Calculated properties

Formula, Symmetry, System, Functional, Result
tantalum aluminum germanide Ta4AlGe, I422, "neutral tantalum-on-germanium antisite, 24-atom cell", r²SCAN, density of states within about 0.4 eV of the Fermi level 0.661 states/eV per atom
Ni10As2Te3Se, Amm2, -, rev-vdW-DF2, density of states within about 0.4 eV of the Fermi level 0.772 states/eV per atom; energy of mixing from Ni5AsTe2 and Ni5AsSe2 in the I4/mmm structure 0.350 meV/atom